Calculated properties

Q: What does r2SCAN+rVV10 give for SiMe3Cl adsorbed on fluorinated α-Al2O3(0001), with 15.3 bridging F per nm² (coverage 0.73 per nm², intact)?
A: The minimum non-bonding separation of adsorbate Cl from surface Al is 3.78 angstrom.

Q: What does r2SCAN+rVV10 give for GeCl4/NiAl(110), clean surface (coverage 1.08 per nm², intact) (remark: at best metastable, as a reacted form is lower in r2SCAN+rVV10)?
A: The minimum non-bonding separation of adsorbate Cl from surface Al is 3.63 angstrom and the largest change in Ge-Cl bond length on adsorption is 0.006 angstrom.